DFT results

ordered Hf$_{0.25}$Zr$_{0.75}$IrSb (P$\bar{4}$2m, tetragonal); LDA; heat of formation: -0.7 eV atom⁻¹
Sn2Ge6Se6TeS (Imm2); PBEsol; heat of formation: -0.3 eV atom⁻¹
TiNb$_{3}$Al$_{8}$ (Cm, monoclinic); r2SCAN; heat of formation: -0.4 eV atom⁻¹
Ta$_{6}$Ru$_{7}$ (R$\bar{3}$m, rhombohedral); WC (remark: doubtful: it includes the strain energy of another functional's geometry); heat of formation: -0.2 eV atom⁻¹
CuFeCoSnGe (Pmma, orthorhombic); PBEsol; heat of formation: -0.1 eV atom⁻¹
A15 Mo$_{3}$Ge; RPA@r2SCAN; heat of formation: -0.2 eV atom⁻¹; vs lab value: formation enthalpy = -21 kJ/mol
V2IrRh5 (Amm2); RPA@r2SCAN; heat of formation: -0.4 eV atom⁻¹
Hg2CuTi-type Mn$_{2}$CoGe; LDA (remark: doubtful: it includes the strain energy of another functional's geometry); heat of formation: -0.1 eV atom⁻¹
HfP$_{2}$O$_{6}$F$_{2}$ (P$\bar{3}$m1, trigonal), nanosheet, 1 layer; rVV10; heat of formation: -2.8 eV atom⁻¹
NaAuPbSe$_{2}$ (P2/c, monoclinic); BEEF-vdW; heat of formation: -0.6 eV atom⁻¹
KCaBiI$_{6}$ (P312, trigonal); HSE06; heat of formation: -1.3 eV atom⁻¹
Fe$_{2}$Co$_{3}$Ga (C2/m, monoclinic); r2SCAN; heat of formation: -0.2 eV atom⁻¹
BaNi$_{3}$P$_{2}$ (C2/m, monoclinic); r2SCAN; heat of formation: -0.7 eV atom⁻¹
ordered Sr$_{0.5}$Ca$_{2.5}$Mg$_{2}$ (P4/mmm, tetragonal); PBEsol; heat of formation: -0.1 eV atom⁻¹
TaW$_{7}$ (Pm$\bar{3}$, cubic); rev-vdW-DF2 (remark: doubtful: it includes the strain energy of another functional's geometry); heat of formation: 0.1 eV atom⁻¹
LaScTiRuO6 (R3); LDA (remark: doubtful: it includes the strain energy of another functional's geometry); heat of formation: -3.0 eV atom⁻¹
CaCuP2 (Cmcm); r2SCAN; heat of formation: -0.7 eV atom⁻¹
MgIn$_{2}$ (Cm, monoclinic); PBEsol; heat of formation: -0.1 eV atom⁻¹
B$_{8}$P$_{6}$SbAs (Amm2, orthorhombic); HSE06; heat of formation: -0.3 eV atom⁻¹
Ta$_{5}$W$_{4}$Pt (P4/mmm, tetragonal); r2SCAN; heat of formation: -0.2 eV atom⁻¹
Nb$_{3}$TaVN$_{5}$ (Cm, monoclinic); rev-vdW-DF2 (remark: doubtful: it includes the strain energy of another functional's geometry); heat of formation: -1.4 eV atom⁻¹
RuCo$_{6}$Rh$_{2}$ (Immm, orthorhombic); TM (remark: doubtful: it includes the strain energy of another functional's geometry); heat of formation: 0.2 eV atom⁻¹
BaGeP$_{2}$ (I$\bar{4}$2d, tetragonal); r2SCAN+D3(BJ) (remark: doubtful: it includes the strain energy of another functional's geometry); heat of formation: -0.7 eV atom⁻¹
TaPtSi (Pnma); PET-OMAD-S (machine-learned potential); heat of formation: -0.8 eV atom⁻¹
FrPbSb (C2/m, monoclinic); optB86b-vdW (remark: doubtful: it includes the strain energy of another functional's geometry); heat of formation: -0.3 eV atom⁻¹
Sr$_{5}$Ta$_{4}$O$_{15}$ (P$\bar{3}$m1, trigonal); MACE-MPA-0 (machine-learned potential); heat of formation: -3.2 eV atom⁻¹
antiferroelectric KCN; r2SCAN; heat of formation: -0.4 eV atom⁻¹; vs lab value: KCN (Fm-3m): formation enthalpy = -113 kJ/mol (298 K)
Ti$_{2}$Ge (I4/mcm, tetragonal); r2SCAN; heat of formation: -0.6 eV atom⁻¹
BaAg$_{5}$Zn$_{2}$ (Immm, orthorhombic); PBEsol; heat of formation: -0.1 eV atom⁻¹
SrAl$_{2}$Ge$_{2}$O$_{8}$ (P$\bar{3}$, trigonal); r2SCAN+D3(BJ)-ATM; heat of formation: -2.7 eV atom⁻¹
ordered SrNiSn$_{1.75}$Si$_{0.25}$ (Cm, monoclinic); AM05 (remark: doubtful: it includes the strain energy of another functional's geometry); heat of formation: -0.5 eV atom⁻¹
Ba$_{2}$SnPbOs$_{2}$O$_{12}$ (C2, monoclinic); SevenNet-0 (machine-learned potential); heat of formation: -1.6 eV atom⁻¹